Simulation summary

According to harmonic transition-state theory on RPBE//rev-vdW-DF2, the reaction SiOC(CH3)(CHC(CH3)(O))* → acac* + Si* on Sc/Si-terminated ScSi(010) (axes c < a < b) (acac: acetylacetonate) has a log10 of the forward rate constant in s⁻¹ at 200 °C of 11.8, a log10 of the forward rate constant in s⁻¹ at 300 °C of 12.0, a log10 of the forward rate constant in s⁻¹ at 400 °C of 12.2 and a log10 of the site-normalized backward rate constant in s⁻¹ at unit coverages, 300 °C of 1.6.